First-principles data

Compound & Symmetry & Method & Result \\
\hline
2H-CuFeO2 & P6_3/mmc & r2SCAN+U & rms displacement of Cu along c at 298 K 0.063 Å; 298 K rms displacement ⟨u_⊥c²⟩^(1/2) of copper atoms 0.128 Å; rms displacement of Fe along c at 298 K 0.085 Å; 298 K rms displacement ⟨u_⊥c²⟩^(1/2) of iron atoms 0.066 Å; rms displacement of O along c at 298 K 0.067 Å; 298 K rms displacement ⟨u_⊥c²⟩^(1/2) of oxygen atoms 0.079 Å \\
Mg1 O2 Sr1 & Pnma & r2SCAN & r.m.s. amplitude of vibration of oxygen parallel to the a axis at 298 K 0.091 Å; square root of the b-axis mean-square displacement of O at 298 K 0.080 Å; rms displacement of O along c at 298 K 0.082 Å \\
K1 Mo1 O5 Sb1 & P2_1/c & r2SCAN & r.m.s. amplitude of vibration of potassium parallel to the a axis at 298 K 0.128 Å; square root of the b-axis mean-square displacement of K at 298 K 0.146 Å; rms displacement of K along c at 298 K 0.153 Å; r.m.s. amplitude of vibration of molybdenum parallel to the a axis at 298 K 0.098 Å; square root of the b-axis mean-square displacement of Mo at 298 K 0.108 Å; rms displacement of Mo along c at 298 K 0.119 Å \\
Ca1 Sb2 Te4 & R-3m & r2SCAN+rVV10 & rms displacement of Ca along c at 298 K 0.114 Å; 298 K rms displacement ⟨u_⊥c²⟩^(1/2) of calcium atoms 0.105 Å; rms displacement of Sb along c at 298 K 0.136 Å; 298 K rms displacement ⟨u_⊥c²⟩^(1/2) of antimony atoms 0.112 Å; rms displacement of Te along c at 298 K 0.115 Å; 298 K rms displacement ⟨u_⊥c²⟩^(1/2) of tellurium atoms 0.102 Å \\
Li-natrolite (Li2Al2Si3O10·2H2O) & - & r2SCAN & r.m.s. amplitude of vibration of hydrogen parallel to the a axis at 298 K 0.201 Å; square root of the b-axis mean-square displacement of H at 298 K 0.217 Å; rms displacement of H along c at 298 K 0.227 Å; r.m.s. amplitude of vibration of silicon parallel to the a axis at 298 K 0.084 Å; square root of the b-axis mean-square displacement of Si at 298 K 0.085 Å; rms displacement of Si along c at 298 K 0.081 Å \\
Nb5 Si3 & I4/mcm & r2SCAN & rms displacement of Nb along c at 298 K 0.055 Å; 298 K rms displacement ⟨u_⊥c²⟩^(1/2) of niobium atoms 0.054 Å; rms displacement of Si along c at 298 K 0.064 Å; 298 K rms displacement ⟨u_⊥c²⟩^(1/2) of silicon atoms 0.057 Å \\
Ca1 Cr2 Se4 & P2/m & r2SCAN & r.m.s. amplitude of vibration of calcium parallel to the a axis at 298 K 0.117 Å; square root of the b-axis mean-square displacement of Ca at 298 K 0.092 Å; rms displacement of Ca along c at 298 K 0.096 Å; r.m.s. amplitude of vibration of chromium parallel to the a axis at 298 K 0.076 Å; square root of the b-axis mean-square displacement of Cr at 298 K 0.076 Å; rms displacement of Cr along c at 298 K 0.089 Å \\
rhombohedral Sb & R-3m & r2SCAN+rVV10 & rms displacement of Sb along c at 298 K 0.113 Å; 298 K rms displacement ⟨u_⊥c²⟩^(1/2) of antimony atoms 0.103 Å \\
Cu2 La2 O2 S1 Te1 & P4mm & r2SCAN & rms displacement of La along c at 298 K 0.085 Å; 298 K rms displacement ⟨u_⊥c²⟩^(1/2) of lanthanum atoms 0.075 Å; rms displacement of Cu along c at 298 K 0.130 Å; 298 K rms displacement ⟨u_⊥c²⟩^(1/2) of copper atoms 0.170 Å; rms displacement of O along c at 298 K 0.098 Å; 298 K rms displacement ⟨u_⊥c²⟩^(1/2) of oxygen atoms 0.080 Å \\
MnRh2Te2Se2 & C2/m & r2SCAN & r.m.s. amplitude of vibration of manganese parallel to the a axis at 298 K 0.098 Å; square root of the b-axis mean-square displacement of Mn at 298 K 0.114 Å; rms displacement of Mn along c at 298 K 0.125 Å; r.m.s. amplitude of vibration of rhodium parallel to the a axis at 298 K 0.088 Å; square root of the b-axis mean-square displacement of Rh at 298 K 0.074 Å; rms displacement of Rh along c at 298 K 0.073 Å \\
As1 Mg1 Na1 & P4/nmm & r2SCAN & rms displacement of Na along c at 298 K 0.131 Å; 298 K rms displacement ⟨u_⊥c²⟩^(1/2) of sodium atoms 0.196 Å; rms displacement of Mg along c at 298 K 0.119 Å; 298 K rms displacement ⟨u_⊥c²⟩^(1/2) of magnesium atoms 0.096 Å; rms displacement of As along c at 298 K 0.100 Å; 298 K rms displacement ⟨u_⊥c²⟩^(1/2) of arsenic atoms 0.098 Å \\
Cu1 O6 Ta2 & P-1 & r2SCAN & r.m.s. amplitude of vibration of copper parallel to the a axis at 298 K 0.115 Å; square root of the b-axis mean-square displacement of Cu at 298 K 0.070 Å; rms displacement of Cu along c at 298 K 0.067 Å; r.m.s. amplitude of vibration of tantalum parallel to the a axis at 298 K 0.055 Å; square root of the b-axis mean-square displacement of Ta at 298 K 0.059 Å; rms displacement of Ta along c at 298 K 0.066 Å \\